Calculated properties

1. Ca3Au2Zn2Sb4 [P-3m1], neutral Sb-on-Zn antisite, simulation box of 44 atoms: PBEsol density of states N(E) averaged over approximately EF ± 0.4 eV 0.183 states/eV per atom
2. La2Pd4AgGa3 [P-4m2]: PET-OMat-S (machine-learned potential) (remark: doubtful: it relaxed to a cell whose proportions differ from the given one's by over 8%) average volume per atom 20.4 Å^3/atom
3. In2ZrCl6 [C2/m]: PBEsol average volume per atom 27.5 Å^3/atom
4. YNi5B2 [Immm], Zr dopant on an Y site, 1 out of 4: HSE06 density of states N(E) averaged over approximately EF ± 0.4 eV 0.331 states/eV per atom
5. ordered Cd0.2Zn0.8S0.8Se0.2 [I-4m2], Br dopant on a Se site, 1 out of 5: HSE06 calculated width of the largest electronic gap close to EF 2.643 eV, calculated E_LUMO − E_HOMO 0.000 eV
6. Fe2Pd8Al(0 0 1) [C2/m], 17.4 Å slab: r²SCAN net spin moment 0.77 μB per atom
7. InGeS3, Zn dopant on an In site in a sheet, 1 out of 8: r²SCAN workfunction 6.45 eV
8. TiTaSn4 [I4/mcm]: r²SCAN+SOC density of states N(E) averaged over approximately EF ± 0.4 eV 0.574 states/eV per atom
9. Mg4ZrNb3N8 [R-3m], neutral Mg vacancy (site 1 of 2), simulation box of 32 atoms: PBEsol+DMFT long-time d-shell moment in the paramagnet (maximum over sites) 0.104 μ_B, maximum instantaneous local moment of a d shell 1.538 μ_B
10. ordered Mg0.5Zn0.5Se0.75Te0.25 [Cm], S dopant on a Se site (next to 1 Mg and 3 Zn), 1 out of 12: PBEsol (remark: doubtful: it relaxed to a cell whose proportions differ from the given one's by over 8%) calculated width of the largest electronic gap close to EF 1.401 eV, calculated E_LUMO − E_HOMO 1.401 eV
11. ordered Al0.5In0.5N [Cmmm]: PET-MAD-S 1.6 (machine-learned potential) speed of sound (shear waves, polycrystal) 3.776 km/s, Debye temperature derived from elastic moduli 529.8 K
12. BaGa(11-20) [P63/mmc], 16.8 Å slab: HSEsol (remark: doubtful: it includes the strain energy of another functional's geometry) surface formation energy 0.59 J/m^2